| formula | system | method | length of the new Si-Ge bond in the product (shorter of two) [Å] | length of the new Si-Ge bond in the product (longer of two) [Å] |
|---|---|---|---|---|
| H-covered Ge(110) surface, apart from the reacting sites | reaction Si2Cl6(g) → SiCl3* + SiCl3* (dissociative adsorption) at two bonded surface atoms (bare Ge and bare Ge), 1.36 nm² cell | r²SCAN+rVV10 | 2.47 | 2.47 |